{"formula": "monoclinic tantalum tungsten molybdenum selenide (TaWMo2Se8)", "sg": "Cm", "case": "Nb dopant on a Mo site (Nb_Mo) (site 1 of 2), 1 out of 4", "xc": "HSE06+D3(BJ)", "remark": "doubtful: the cells may differ in a second way, such as a distortion that only some of them made, so their differences needn't come from the stated change", "energy of substitution [eV]": -0.65}
{"formula": "AlB2-type VB2", "case": "Al dopant on a B site (Al_B), 1 out of 16", "xc": "N12", "energy of substitution [eV]": 4.59}
{"formula": "tetragonal intermetallic Ti5Al11", "sg": "P4mm", "case": "Zn dopant on an Al site (Zn_Al) (site 7 of 7), 1 out of 22", "xc": "PET-OMAD-S (machine-learned potential)", "energy of substitution [eV]": 0.26}
{"formula": "hexagonal AlNb4SiC2", "sg": "P-6m2", "case": "As dopant on a Si site (As_Si), 1 out of 4", "xc": "GGA-PBEsol", "energy of substitution [eV]": -0.11}
{"formula": "LiNbO3-type TiZnO3", "sg": "R3c", "case": "Pd dopant on a Ti site (Pd_Ti), 1 out of 8", "xc": "HSE06 hybrid DFT", "energy of substitution [eV]": 9.09}
{"formula": "Sn3PtS6Se2", "sg": "P3m1", "case": "P substituting for Se (next to 3 Pt), 1 in 6", "xc": "r2SCAN+D3(BJ)", "energy of substitution [eV]": 0.83}
{"formula": "BaCaZnSe3", "sg": "Cmcm", "case": "La substituting for Ca, 1 in 6", "xc": "r2SCAN+D3(BJ)-ATM", "energy of substitution [eV]": 0.58}
{"formula": "ZrTa2N", "sg": "P4/nmm", "case": "O substituting for N, 1 in 8", "xc": "HSE06 hybrid DFT", "energy of substitution [eV]": -1.12}
{"formula": "monoclinic Ge4Si3", "sg": "Cm", "case": "C dopant on a Ge site (C_Ge) (site 6 of 8), 1 out of 24", "xc": "DFT-LDA", "remark": "doubtful: it includes the strain energy of another functional's geometry", "energy of substitution [eV]": 1.81}
{"formula": "monoclinic yttrium scandium indium nitride (Y3Sc2InN6)", "sg": "Cm", "case": "C dopant on a N site (C_N) (next to 2 In, 3 Sc and 1 Y), 1 out of 12", "xc": "HSE06 hybrid DFT", "energy of substitution [eV]": 3.96}
{"formula": "tetragonal intermetallic Y2Pd5Ag", "sg": "I4/mmm", "case": "Mg dopant on an Ag site (Mg_Ag), 1 out of 4", "xc": "SevenNet-0 (machine-learned potential)", "energy of substitution [eV]": -0.19}
{"formula": "cubic Ag4TeO4S", "sg": "P2_13", "case": "Sn dopant on a S site (Sn_S), 1 out of 4", "xc": "MACE-MPA-0 (machine-learned potential)", "energy of substitution [eV]": 2.79}
{"formula": "monoclinic scandium gallium aluminum nitride (ScGa5Al2N8)", "sg": "Cm", "case": "Sn dopant on a Ga site (Sn_Ga) (site 5 of 5), 1 out of 10", "xc": "r2SCAN meta-GGA", "energy of substitution [eV]": 3.40}
{"formula": "tetragonal Cu4Sr2GeP3", "sg": "P-4m2", "case": "As dopant on a P site (As_P) (4-fold site), 1 out of 12", "xc": "DFT-LDA", "remark": "doubtful: it includes the strain energy of another functional's geometry", "energy of substitution [eV]": 0.09}
{"formula": "hexagonal titanium tungsten aluminum carbide (TiW2AlC2)", "sg": "P6_3/mmc", "case": "Si dopant on an Al site (Si_Al), 1 out of 8", "xc": "r2SCAN meta-GGA", "energy of substitution [eV]": 0.90}
{"formula": "triclinic ordered In0.5Ga0.5P", "sg": "P1", "case": "Zn dopant on a Ga site (Zn_Ga) (site 2 of 2), 1 out of 8", "xc": "SevenNet-l3i5+D3(BJ) (machine-learned potential)", "energy of substitution [eV]": 0.45}
{"formula": "tetragonal strontium germanide (Sr5Ge3)", "sg": "I4/mcm", "case": "As dopant on a Ge site (As_Ge) (9-fold site), 1 out of 12", "xc": "HSE06 hybrid DFT", "energy of substitution [eV]": -1.36}
{"formula": "tetragonal intermetallic LaY3Ag2", "sg": "P4/mmm", "case": "Ca dopant on an Y site (Ca_Y) (8-fold site), 1 out of 12", "xc": "r2SCAN meta-GGA", "energy of substitution [eV]": 0.04}
{"formula": "orthorhombic ordered ZnSe0.125Te0.875", "sg": "Pmm2", "case": "Cu dopant on a Zn site (Cu_Zn) (site 5 of 6), 1 out of 16", "xc": "PET-OMat-S (machine-learned potential)", "energy of substitution [eV]": 0.86}
{"formula": "PdNi2S4", "sg": "I41/amd", "case": "Co substituting for Ni, 1 in 8", "xc": "AM05", "remark": "doubtful: it includes the strain energy of another functional's geometry", "energy of substitution [eV]": -0.52}
{"formula": "CrPd2Au", "sg": "P4/mmm", "case": "Mo substituting for Cr, 1 in 8", "xc": "r2SCAN meta-GGA", "energy of substitution [eV]": 0.63}
{"formula": "orthorhombic intermetallic Pt5Al3", "sg": "Pbam", "case": "As dopant on an Al site (As_Al) (next to 2 Al and 10 Pt), 1 out of 12", "xc": "HSE06 hybrid DFT", "energy of substitution [eV]": 3.06}
{"formula": "orthorhombic intermetallic La5Ni2Al", "sg": "Fmmm", "case": "Cu dopant on a Ni site (Cu_Ni), 1 out of 8", "xc": "HSE06 hybrid DFT", "energy of substitution [eV]": 0.09}
{"formula": "MoPt9In2", "sg": "P4/mmm", "case": "Zn substituting for Pt (site 3 of 4), 1 in 18", "xc": "PET-MAD-S 1.6 (machine-learned potential)", "energy of substitution [eV]": 0.06}
{"formula": "four-layer hexagonal RuBaO3", "case": "Ca dopant on a Ba site (Ca_Ba) (site 1 of 2), 1 out of 8", "xc": "BEEF-vdW", "remark": "doubtful: it includes the strain energy of another functional's geometry", "energy of substitution [eV]": 0.77}
{"formula": "Sc3Rh4Ga", "sg": "R-3m", "case": "Pt substituting for Rh (8-fold site), 1 in 16", "xc": "GGA-PBEsol", "energy of substitution [eV]": -0.02}
{"formula": "tetragonal intermetallic RuIn2", "sg": "P4/mmm", "case": "Cd dopant on an In site (Cd_In), 1 out of 16", "xc": "HSE06 hybrid DFT", "energy of substitution [eV]": 0.40}
{"formula": "tetragonal zirconium titanium niobium nitride (ZrTi2Nb2N5)", "sg": "I4mm", "case": "O dopant on a N site (O_N) (next to 5 Ti and 1 Zr), 1 out of 25", "xc": "MACE-MPA-0 (machine-learned potential)", "energy of substitution [eV]": -1.83}
{"formula": "monoclinic thallium telluride (TlTe)", "sg": "C2/c", "case": "In dopant on a Tl site (In_Tl), 1 out of 16", "xc": "vdW-DF2", "remark": "doubtful: it includes the strain energy of another functional's geometry", "energy of substitution [eV]": 0.21}
{"formula": "B2 CuPd", "sg": "Pm-3m", "case": "Hf dopant on a Cu site (Hf_Cu), 1 out of 16", "xc": "PET-MAD-S 1.6 (machine-learned potential)", "energy of substitution [eV]": -2.44}
{"formula": "trigonal hafnium zirconium bismuth phosphide (Hf3ZrBi2P2)", "sg": "P3m1", "case": "Ta dopant on a Zr site (Ta_Zr), 1 out of 4", "xc": "HSE06 hybrid DFT", "energy of substitution [eV]": 1.74}
{"formula": "LaIrAl3", "sg": "I4mm", "case": "Zr substituting for La, 1 in 5", "xc": "PET-OMat-S (machine-learned potential)", "energy of substitution [eV]": 1.09}